formula	symmetry	theory	remark	magnetic moment [μB per atom]
ZnBe2S3	No. 44	DFT-HSE06	-	0.00
CaPo	No. 225	DFT-PBEsol	-	0.00
TiW4	No. 166	DFT-r2SCAN	-	0.00
AcGaN2	No. 14	DFT-r2SCAN	-	0.00
HfCo5	No. 191	DFT-r2SCAN	-	1.25
CdGeTe2	No. 160	r2SCAN+rVV10	-	0.00
SrAs	No. 189	DFT-r2SCAN	-	0.00
Hf3OS5	No. 8	r2SCAN+rVV10	-	0.00
Mg6CuAg2In2Al	P4/mmm	DFT-r2SCAN	-	0.00
SbOCl	No. 14	r2SCAN+rVV10	-	0.00
ordered InAs0.5P0.5	No. 122	DFT-HSE06	-	0.00
K4In3AlP4	Pm	r2SCAN+rVV10	-	0.00
SrAuIn4	No. 63	DFT-r2SCAN	-	0.00
IrSiAs3	No. 7	DFT-r2SCAN	-	0.00
ordered Mg0.25Zn0.75S	No. 215	r2SCAN+rVV10	-	0.00
CdAl2SiN4	No. 7	r2SCAN+rVV10	-	0.00
NaPdCu2ZnBi	No. 8	DFT-r2SCAN	-	0.00
Cu7Co6ScO14	R-3	r2SCAN+U	-	0.00
SnP	R3m	DFT-r2SCAN	-	0.00
RbKAuSb	No. 59	r2SCAN+rVV10	-	0.00
LiGa3As2Se2	No. 115	r2SCAN+rVV10	-	0.00
Pb4Sn2TaAsO13	C2	r2SCANh	-	0.00
Tl2Cu2SiSe4	No. 72	DFT-HSE06	-	0.00
K3CuO2	No. 92	r2SCAN+U	-	0.00
Rh2Ir	P63/mmc	DFT-r2SCAN	-	0.00
Mo2CCl2	No. 164	HSE06+D3	-	0.00
Zr(TeO3)2	No. 14	r2SCAN+rVV10	-	0.00
SiS	Cmc21	r2SCAN+D4	-	0.00
Al3CrS6	No. 146	DFT-r2SCAN	-	0.00
Na2CaSiS4	No. 18	DFT-HSE06	-	0.00
BeP2	Pna21	DFT-r2SCAN	-	0.00
Mn4Rh3O14	No. 136	r2SCAN+U	the magnetic order is undecided	0.15